Computed values

[r²SCAN] Ca₂IrPd₃Ga₄ (#115): N(E) within ~0.4 eV of EF = 0.401 states/eV per atom